Computed values

| Crystal | Space group | Case | Method | Remark | Result |
|---|---|---|---|---|---|
| In2SbTe | P4/mmm | (110) surface, 6.1 Å film | DFT-r2SCAN | doubtful | work function 4.68 eV |
| Ni3Te2Se4 | C2/m | (110) surface, 14.4 Å film | DFT-r2SCAN | - | calculated band gap 0.00 eV |